DFT results

BiSc4Te3 (I4/mmm, tetragonal) by PET-OMat-S (machine-learned potential) → second-order elastic constant C44 13.05 GPa, polycrystalline Poisson's ratio ν (Hill average) 0.316, polycrystalline longitudinal sound velocity 3.939 km s⁻¹, shear sound speed (polycrystalline) 2.044 km s⁻¹, Debye characteristic temperature from elastic data 229.7 K